According to transition-state theory on HSE06-D3(BJ)//r2SCAN+rVV10, HfCl4 adsorbed on a full inhibitor layer of aniline (bound by aniline + OH* → C6H6N* + H2O; 2.7 per nm²), less one molecule per cell, on amorphous TiO2 with 4.1 OH/nm² (1.46 nm² periodic slab model) (remark: not checked against measurements; one patch of a glass that a learned potential made; with estimated vibrations) has an activation energy for molecular desorption from the Arrhenius equation at 250 °C of 2.74 eV, a base-10 logarithm of the rate constant for desorption of the intact molecule in s⁻¹ at 150 °C of -14.8, a base-10 logarithm of the rate constant for desorption of the intact molecule in s⁻¹ at 250 °C of -8.6 and a base-10 logarithm of the rate constant for desorption of the intact molecule in s⁻¹ at 350 °C of -4.3. At the r2SCAN+rVV10//rev-vdW-DF2 level, the elementary step POF3* → PF3* + O* on PF3-precovered Ir(111) (2.9 PF3/nm²) (periodic surface cell of 1.03 square nanometres) (remark: the same calculation in rev-vdW-DF2 missed its lab check on clean surfaces' barriers) shows an intrinsic activation energy of the surface step, from the adsorbed reactant of 0.10 eV, a reverse activation energy relative to the separately adsorbed products of 0.77 eV and an ETS(covered) − ETS(clean), both relative to the gas phase of -0.06 eV.